{"compound": "SrLiSn", "space_group": "P63/mmc, No. 194", "system": "+1% biaxial strain parallel to (0001)", "method": "DFT-PBEsol", "volume [Å³/atom]": 27.8}
{"compound": "Pb3ZrNb2O9", "space_group": "Pm", "method": "DFT-PBEsol", "volume [Å³/atom]": 13.6}
{"compound": "W2TiVO8", "space_group": "Pmmm, No. 47", "method": "DFT (r2SCAN)", "remark": "doubtful: the cells may be in different spin or electronic states, so their differences needn't come from the stated change", "density of states within about 0.4 eV of the Fermi level [states/eV per atom]": 0.575}
{"compound": "Sc7InN8", "space_group": "Cmmm", "method": "PET-OMAD-S (machine-learned potential)", "bulk modulus [GPa]": 197}